| Compound | Space group | System | Method | Strain component in the direction normal to (0001) [%] |
|---|---|---|---|---|
| ordered Cu5Al0.5In0.5 | P-62m, no. 189 | -2% biaxial strain in the (0001) plane | r2SCAN meta-GGA | 1.264 |
| MnCr2SiSe6 | R3, no. 146 | +1% biaxial strain in the (0001) plane | HSE06 hybrid DFT | -0.822 |
| Au2SnSb2 | R-3m, no. 166 | +3% biaxial strain in the (0001) plane | r2SCAN meta-GGA | -4.251 |
| V2CrS4Se2 | P3m1, no. 156 | +0.75% biaxial strain in the (0001) plane | rev-vdW-DF2 | -0.391 |
| RaPtCl6 | R-3m, no. 166 | -0.75% biaxial strain in the (0001) plane | HSE06 hybrid DFT | 0.382 |
| CsPbInCl6 | P312, no. 149 | -0.75% biaxial strain in the (0001) plane | HSE06 hybrid DFT | 1.083 |
| Mo2SSe2Te | P3m1, no. 156 | +2% biaxial strain in the (0001) plane | r²SCAN+rVV10 | -0.934 |
| Ga3Al5P7As | R3m, no. 160 | +1.5% biaxial strain in the (0001) plane | HSE06 hybrid DFT | -0.635 |
| InGeTe3 | R-3, no. 148 | -1.5% biaxial strain in the (0001) plane | HSE06+D3 | 0.902 |
| InAl5P3Sb3 | P3m1, no. 156 | -1.6% biaxial strain in the (0001) plane | r2SCAN meta-GGA | 0.817 |
| D019 Ti3In | P63/mmc, no. 194 | -0.5% biaxial strain in the (0001) plane | r2SCAN meta-GGA | 0.287 |
| ordered Sn0.5625Si0.4375 | P3m1, no. 156 | +0.75% biaxial strain in the (0001) plane | r2SCAN meta-GGA | -0.325 |
| KMgBiI6 | P312, no. 149 | +1% biaxial strain in the (0001) plane | HSE06 hybrid DFT | -1.299 |
| Lu2S3 | R-3m | -1% biaxial strain in the (0001) plane | HSE06+D3 | 0.452 |
| YRu3AlSn | P63/mmc, no. 194 | +1.2% biaxial strain in the (0001) plane | r2SCAN meta-GGA | -0.859 |
| SnGe4S3Te2 | R3m, no. 160 | +0.8% biaxial strain in the (0001) plane | r2SCAN meta-GGA | -1.289 |
| WAu5 | P-62m, no. 189 | +2.4% biaxial strain in the (0001) plane | r2SCAN meta-GGA | -2.305 |
| In2B4PSb5 | P3m1, no. 156 | -0.75% biaxial strain in the (0001) plane | r²SCAN+rVV10 | 2.217 |
| Na2ZrSeO6 | R-3, no. 148 | +1% biaxial strain in the (0001) plane | HSE06 hybrid DFT | -0.682 |
| W5MoN6 | P3m1, no. 156 | +2% biaxial strain in the (0001) plane | r2SCAN meta-GGA | -1.412 |
| Ir2AgCu3Al2 | R3m | -2% biaxial strain in the (0001) plane | r2SCAN meta-GGA | 1.424 |
| BaPb3 | R-3m, no. 166 | -1.6% biaxial strain in the (0001) plane | r2SCAN meta-GGA | 1.013 |
| InGaAl5P7 | R3m | -1% biaxial strain in the (0001) plane | HSE06 hybrid DFT | 0.526 |
| K2ScInO4 | P-6m2, no. 187 | -1% biaxial strain in the (0001) plane | HSE06 hybrid DFT | 0.436 |
| CaSn2Te3 | P-3m1 | -1% biaxial strain in the (0001) plane | HSE06 hybrid DFT | 0.953 |
| CrV2MoN4 | P-3m1, no. 164 | +2% biaxial strain in the (0001) plane | r2SCAN meta-GGA | -0.819 |
| RuTi2O6 | P312, no. 149 | -1.5% biaxial strain in the (0001) plane | r2SCAN meta-GGA | 1.747 |
| HfTiS2Se2 | P-3m1 | +0.5% biaxial strain in the (0001) plane | r²SCAN+D3(BJ) | -0.257 |
| In2Ga5P6Sb | R3m, no. 160 | +1.5% biaxial strain in the (0001) plane | HSE06 hybrid DFT | -0.455 |
| Li6UO6 | R-3m, no. 166 | +1% biaxial strain in the (0001) plane | r2SCAN meta-GGA | -0.509 |
| Zn3Al2S5Se | R3 | +1% biaxial strain in the (0001) plane | HSE06 hybrid DFT | -0.522 |
| AuCuIn2Bi4 | P3m1, no. 156 | +1% biaxial strain in the (0001) plane | r2SCAN meta-GGA | -1.264 |